Simulation summary

crystal, space group, case, functional, remark, E_f [eV]
ThIr2Ge2, P4/nmm, "neutral Ir vacancy (5-fold site), 40-atom cell, from the pure elements", MACE-MPA-0 (machine-learned potential), -, 1.55
tetragonal Sr3BeN2O, No. 123, "neutral Be vacancy, supercell size: 28 atoms, reference: pure elements", LDA, doubtful: it includes the strain energy of another functional's geometry, 5.03
Pd3Ni, P4/mmm, "neutral Pd vacancy (next to 4 Ni and 8 Pd), 32-atom cell, Pd-rich", PBEsol, -, 1.69
CaMg4Ir, Pmma, "neutral Ca-on-Ir antisite, 24-atom cell, from the pure elements", HSE06, doubtful: it includes the strain energy of another functional's geometry, 3.46
tetragonal GaAl3As4, No. 121, "neutral Ga antisite on the Al site (site 2 of 2), supercell size: 32 atoms, reference: pure elements", TM, doubtful: it includes the strain energy of another functional's geometry, 0.20
orthorhombic CaAuZnGa2, No. 44, "neutral Au antisite on the Ga site (4-fold site), supercell size: 25 atoms, reference: pure elements", PBEsol, -, 0.05
rhombohedral Ba6AgN, No. 148, "neutral B interstitial defect, supercell size: 32 atoms, reference: pure elements", PBEsol, -, -0.02
tetragonal MnAu7In2Sb2, No. 139, "neutral Sb antisite on the In site, supercell size: 24 atoms, reference: pure elements", PET-OMat-S (machine-learned potential), not the ground state, 0.31
tetragonal NbRh2Cu, No. 123, "neutral B interstitial defect, supercell size: 32 atoms, reference: pure elements", GAM, doubtful: it includes the strain energy of another functional's geometry, 1.48
tetragonal Ti2FeRh5B2, No. 127, "neutral B vacancy, supercell size: 40 atoms, reference: pure elements", r2SCAN, -, 0.65
monoclinic Hg2Zn2S3Se, No. 8, "neutral native S interstitial, supercell size: 32 atoms, reference: pure elements", PBEsol, -, 1.54
monoclinic Hf4SSeTe6, No. 6, "neutral Hf vacancy (site 4 of 4), supercell size: 24 atoms, reference: pure elements", r²SCAN+D3(BJ), -, 3.90
monoclinic CaCoGa4, No. 11, "neutral Ca vacancy, supercell size: 24 atoms, reference: pure elements", PBEsol, -, 2.96
tetragonal MoPd4, No. 87, "neutral Pd vacancy, 30-atom supercell, Pd-rich conditions", PBEsol, -, 2.00
rhombohedral K2MgC2O6, No. 166, "neutral C vacancy, supercell size: 44 atoms, reference: pure elements", HSE06, doubtful: it includes the strain energy of another functional's geometry, 11.07
trigonal HfZrPtS6, No. 156, "neutral S vacancy (site 1 of 6), supercell size: 36 atoms, reference: pure elements", r²SCAN+D3(BJ), -, 4.59
rhombohedral InGa3Al4P8, No. 160, "neutral Ga antisite on the Al site (site 2 of 4), supercell size: 48 atoms, reference: pure elements", LDA, doubtful: it includes the strain energy of another functional's geometry, 0.43
ScIr2In, Fm-3m, "neutral In vacancy, 32-atom cell, from the pure elements", vdW-DF3-opt2, -, 3.21
tetragonal V2Pt9Ag, No. 123, "neutral Ag antisite on the Pt site (site 3 of 4), supercell size: 24 atoms, reference: pure elements", PBEsol, -, 1.16
monoclinic CdZn3S3Te, No. 8, "neutral Zn vacancy (site 1 of 3), supercell size: 32 atoms, reference: pure elements", PET-MAD-S 1.6 (machine-learned potential), -, 2.80
rhombohedral Cd6HgS4Se3, No. 160, "neutral native S interstitial, supercell size: 42 atoms, reference: pure elements", LDA, doubtful: it includes the strain energy of another functional's geometry, 0.77
rhombohedral Ca2Pd3Si, No. 166, "neutral Pd vacancy, supercell size: 24 atoms, reference: pure elements", PBEsol, -, 2.08
orthorhombic Ga3NP2, No. 44, "neutral Ga vacancy (next to 1 N), supercell size: 30 atoms, reference: pure elements", r2SCAN, -, 4.39
triclinic Pt7Cu4, No. 2, "neutral Cu antisite on the Pt site (site 2 of 4), 33-atom supercell, Cu-rich conditions", HSE06, doubtful: it includes the strain energy of another functional's geometry, -0.47